DFT results

Compound  Case  Theory  Remark  Adsorption energy of the intact molecule, negative when bound [eV]
a-SiO₂ (4.1 OH/nm²)  tricarbonyl(2,3-dimethylbutadiene)ruthenium adsorbed on a full inhibitor layer of acetic acid (bound by AcOH + OH* → C2H3O2* + H2O; 3.4 per nm²), surface cell area 1.45 nm²  optB88-vdW//r2SCAN+rVV10  not checked against measurements; one patch of a glass that a learned potential made; the slab has a lower form  -0.97